Calculated properties

Calculations on AgMnOSe (P4/nmm) with DFT-r2SCAN yield a spectral width of the hyperbolic regime of 0.92 eV and an average imaginary part of the interband relative permittivity (800–2500 nm) of 9.6.
Calculations on Pd₃PtSb₂ (Cmc2₁) with DFT-r2SCAN yield a spectral width of the hyperbolic regime of 0.00 eV and an average imaginary part of the interband relative permittivity (800–2500 nm) of 43.
Calculations on Y₃SbS₂ (P-3m1) with DFT-r2SCAN yield a spectral width of the hyperbolic regime of 0.00 eV and an average imaginary part of the interband relative permittivity (800–2500 nm) of 19.
Calculations on Zr₆MnAu₂ (P-62m) with DFT-r2SCAN yield a spectral width of the hyperbolic regime of 0.00 eV and an average imaginary part of the interband relative permittivity (800–2500 nm) of 52.